First-principles data

compound, case, functional, remark, result
reaction HI* + F* → HF* + I* on Ru(0001) precovered with 11.8 F per nm², 1.02 nm² surface supercell, harmonic transition-state theory on optB88-vdW//rev-vdW-DF2, "the same calculation in rev-vdW-DF2 missed its lab check on clean surfaces' barriers; the barrier may be far too high, as the top wasn't joined to the reactant; a lower path, on which other bonds change too, may exist; no saddle, as the path falls straight to the products", "log10 of the forward rate constant in s⁻¹ (200 °C, per site at unit coverages) 8.6; log10 of the forward rate constant in s⁻¹ (300 °C, per site at unit coverages) 9.2; log10 of the forward rate constant in s⁻¹ (400 °C, per site at unit coverages) 9.7"
"Hf(NH3)Cl3(a) → HfCl3(a) + NH3(a), HfN(100), Hf/N termination", -, harmonic transition-state theory on optB88-vdW//rev-vdW-DF2, the same calculation in rev-vdW-DF2 missed its lab check on barriers, "log10 of the forward rate constant in s⁻¹ (200 °C) 6.5; log10 of the forward rate constant in s⁻¹ (300 °C) 7.5; log10 of the forward rate constant in s⁻¹ (400 °C) 8.2; log10 of the backward rate constant in s⁻¹ (300 °C, per site at unit coverages) 8.8"
the reaction Al(acac)(CH3)* → Al(CH3)* + acac* on Al/Cu-terminated η2-CuAl(001) (axes b < c < a), acac: acetylacetonate, harmonic transition-state theory on optB88-vdW//rev-vdW-DF2, the same calculation in rev-vdW-DF2 missed its lab check on barriers, "log10 of the forward rate constant in s⁻¹ (200 °C) -3.7; log10 of the forward rate constant in s⁻¹ (300 °C) -0.4; log10 of the forward rate constant in s⁻¹ (400 °C) 2.0; log10 of the backward rate constant in s⁻¹ (300 °C, per site at unit coverages) 8.1"
"TiSi2(111) surface reaction SiHCl3* → SiCl3* + H* (C54 structure, Si-terminated slab, 5.9 at./nm² of preadsorbed I)", 1.36 nm² surface supercell, harmonic transition-state theory on r2SCAN+rVV10//rev-vdW-DF2, "the same calculation in rev-vdW-DF2 missed its lab check on clean surfaces' barriers; the layer has a lower arrangement that the search missed; the barrier may be too high, as the path starts above the reactants' lowest state; the surface itself rearranges; the layer rearranges into a higher form than its reference, and a lower one may exist; may be too fast, as any rise to the separated fragments isn't counted", "log10 of the forward rate constant in s⁻¹ (200 °C) -4.6; log10 of the forward rate constant in s⁻¹ (300 °C) -1.9; log10 of the forward rate constant in s⁻¹ (400 °C) 0.0; log10 of the reaction probability per collision from the gas (300 °C, if the layer doesn't block it) -15.2"
decomposition of surface-bound N2O to surface-bound N2 and O on Ir(111) with 7.8 coadsorbed CO per nm², 1.03 nm² surface supercell, harmonic transition-state theory on rev-vdW-DF2, "this method missed its lab check on clean surfaces' barriers; the layer rearranges into a higher form than its reference, and a lower one may exist", log10 of the forward rate constant in s⁻¹ (200 °C) 12.9; log10 of the forward rate constant in s⁻¹ (300 °C) 12.9; log10 of the forward rate constant in s⁻¹ (400 °C) 12.9
surface reaction SiH3Cl* → SiH3* + Cl* on silicon-terminated CoSi2(111) precovered with 0.7 iPr-dad/nm², "1.49 nm² cell, iPr-dad: 1,4-diisopropyl-1,4-diazabutadiene", harmonic transition-state theory on RPBE//rev-vdW-DF2, "the reactant is unbound in this method, so this means little", log10 of the forward rate constant in s⁻¹ (200 °C) 0.6; log10 of the forward rate constant in s⁻¹ (300 °C) 2.5; log10 of the forward rate constant in s⁻¹ (400 °C) 3.8
"CH2C(CH2)NH(ads) → CH2C(CH2)N(ads) + H(ads) on NiSi(010) (Ni/Si termination, b < a < c)", -, harmonic transition-state theory on r2SCAN+rVV10//rev-vdW-DF2, the same calculation in rev-vdW-DF2 missed its lab check on barriers, "log10 of the forward rate constant in s⁻¹ (200 °C) 1.3; log10 of the forward rate constant in s⁻¹ (300 °C) 3.3; log10 of the forward rate constant in s⁻¹ (400 °C) 4.8; log10 of the backward rate constant in s⁻¹ (300 °C, per site at unit coverages) 2.9"
reaction Co(tmeda)(C2H4)* → Co(tmeda)* + C2H4* on Co(0001), tmeda: tetramethylethylenediamine, harmonic transition-state theory on r2SCAN+rVV10//rev-vdW-DF2, the same calculation in rev-vdW-DF2 missed its lab check on barriers; its magnetic state may differ from rev-vdW-DF2's, "log10 of the forward rate constant in s⁻¹ (200 °C) 13.0; log10 of the forward rate constant in s⁻¹ (300 °C) 13.1; log10 of the forward rate constant in s⁻¹ (400 °C) 13.0; log10 of the backward rate constant in s⁻¹ (300 °C, per site at unit coverages) 6.9"
reaction Mo((CH3)3CN)(N(CH3)2)* → Mo(N(CH3)2)* + (CH3)3CN* on Mo/Si-terminated tetragonal MoSi2(110), -, harmonic transition-state theory on RPBE//rev-vdW-DF2, "no saddle, and the path may rise further", "log10 of the forward rate constant in s⁻¹ (200 °C) -0.3; log10 of the forward rate constant in s⁻¹ (300 °C) 2.0; log10 of the forward rate constant in s⁻¹ (400 °C) 3.6; log10 of the backward rate constant in s⁻¹ (300 °C, per site at unit coverages) 2.3"
the reaction AlI4* → AlI3* + I* on Al-terminated Al3Ti(110), -, harmonic transition-state theory on RPBE//rev-vdW-DF2, a pose with a barely broken bond is lower, log10 of the forward rate constant in s⁻¹ (200 °C) 6.5; log10 of the forward rate constant in s⁻¹ (300 °C) 7.5; log10 of the forward rate constant in s⁻¹ (400 °C) 8.2
*CH3N → *CH3 + *N on the Al/Ru-terminated RuAl(110) facet, -, harmonic transition-state theory on rev-vdW-DF2, this method missed its lab check on barriers, "log10 of the forward rate constant in s⁻¹ (200 °C) -2.1; log10 of the forward rate constant in s⁻¹ (300 °C) 0.5; log10 of the forward rate constant in s⁻¹ (400 °C) 2.4; log10 of the backward rate constant in s⁻¹ (300 °C, per site at unit coverages) 0.1"
reaction MoH(EtCp)* → MoH* + (EtCp)* on Mo(110), -, harmonic transition-state theory on r2SCAN+rVV10//rev-vdW-DF2, "the same calculation in rev-vdW-DF2 missed its lab check on barriers; an adsorbate's ring lies on the surface, and has nearly left its metal; the saddle has no imaginary mode on a rigid slab", log10 of the forward rate constant in s⁻¹ (200 °C) 7.4; log10 of the forward rate constant in s⁻¹ (300 °C) 8.4; log10 of the forward rate constant in s⁻¹ (400 °C) 9.1
the reaction cyclo[C(CH3)(O)CHCCHCH]* + O* → cyclo[C(CH3)(O)CHCCCH]* + OH* on Rh(100), -, harmonic transition-state theory on r2SCAN+rVV10//rev-vdW-DF2, the same calculation in rev-vdW-DF2 missed its lab check on barriers, "log10 of the forward rate constant in s⁻¹ (200 °C, per site at unit coverages) 0.3; log10 of the forward rate constant in s⁻¹ (300 °C, per site at unit coverages) 2.4; log10 of the forward rate constant in s⁻¹ (400 °C, per site at unit coverages) 4.0; log10 of the backward rate constant in s⁻¹ (300 °C, per site at unit coverages) 3.5"
"N atom transfer from adsorbed CH3C(CH3)N to the Al-terminated Ni2Al3(10-11) surface, leaving CH3CCH3*", -, harmonic transition-state theory on r2SCAN+rVV10//rev-vdW-DF2, the same calculation in rev-vdW-DF2 missed its lab check on barriers, "log10 of the forward rate constant in s⁻¹ (200 °C) 6.6; log10 of the forward rate constant in s⁻¹ (300 °C) 7.9; log10 of the forward rate constant in s⁻¹ (400 °C) 8.9; log10 of the backward rate constant in s⁻¹ (300 °C, per site at unit coverages) -0.7"
Al(CH3)ClI* dissociating to Al(CH3)I* + Cl* on Al/Cu-terminated θ-CuAl2(101), -, harmonic transition-state theory on RPBE//rev-vdW-DF2, -, "log10 of the forward rate constant in s⁻¹ (200 °C) 12.3; log10 of the forward rate constant in s⁻¹ (300 °C) 12.4; log10 of the forward rate constant in s⁻¹ (400 °C) 12.4; log10 of the backward rate constant in s⁻¹ (300 °C, per site at unit coverages) 12.1; log10 of the reaction probability per collision from the gas (300 °C) -0.1"
"elementary step SiH3CH3* → CH3* + SiH3* on CoSi(100) (Co/Si termination) precovered with 1.3 N,N'-diisopropylacetamidinate per nm²", "1.56 nm² cell, iPr-amd: N,N'-diisopropylacetamidinate", harmonic transition-state theory on optB88-vdW//rev-vdW-DF2, "the same calculation in rev-vdW-DF2 missed its lab check on clean surfaces' barriers; it may split as it lands; the barrier may be too high, as the path starts above the reactants' lowest state", log10 of the forward rate constant in s⁻¹ (200 °C) 1.2; log10 of the forward rate constant in s⁻¹ (300 °C) 3.1; log10 of the forward rate constant in s⁻¹ (400 °C) 4.5